First-principles data

[HSE06 (relaxed in HSE06)] F interstitial in amorphous In-Ga-Zn-O (In:Ga:Zn = 3:2:1), site of a twofold-coordinated fluoride anion at charge -1, F–In distances of 2.17 and 2.17 Å, Fermi energy at the conduction band edge, with respect to ½F2 (remark: a learned potential made the glass; not checked against measurements; one site in one model): formation energy at charge -1 = -3.47 eV
[r2SCAN on HSE06 geometries] diamond cubic Si [No. 227], substitutional Ni (Ni_Si), charge -2, spin 1, about C3v symmetry, nucleus: Si with 4 Si at 2.35 to 2.36 Å, 6.02 Å from the atom with the most spin, mean of 3 alike (remark: the isotropic part lacks core polarization): ²⁹Si isotropic hyperfine coupling constant = -5.09 MHz, A_dip(²⁹Si) (A∥ = A_iso + 2A_dip) = -0.77 MHz
[r2SCAN meta-GGA] amorphous 5:1:6 indium-gallium-zinc oxide, O atom (bonded to 4 In; 2.99 Å from the defect) at an O vacancy (charge +2; the missing O was bonded to 3 In; nearest metals In at 2.3 Å, In at 2.5 Å, In at 3.0 Å, In at 3.2 Å and In at 3.3 Å) (remark: not checked against measurements; a learned potential made the glass; includes a lasting rearrangement of the glass; without the cell's charged background, about 0.2 eV higher per unit of positive charge; with the core hole its sign may differ): initial-state ΔBE(O 1s) vs. the O mean in the defect-free film = 0.72 eV, initial-state ΔBE(O 1s) vs. the same atom without the defect = 0.07 eV
[RPBE on r2SCAN+rVV10 geometries] short-circuited capacitor of tetragonal P4mm BaTiO3(001) with Co-terminated CoAl(001) electrodes, abrupt interfaces, CsCl-type CoAl strained to match a single-domain, BaO-terminated film of 17 cation planes (remark: the same calculation in HSE06 missed its lab check; sensitive to spin; carriers spilled into the film in r2SCAN+rVV10, so barriers and fields reflect a pinned band edge, not the interface): electron SBH at the interface on the tail side of the polarization vector = 0.46 eV, conduction-band offset from the electrode Fermi level (P toward the interface) = -0.20 eV, E_F − E_V at the interface that the polarisation points away from = 1.43 eV, φ_Bp at the interface where P points from the film into the electrode = 2.09 eV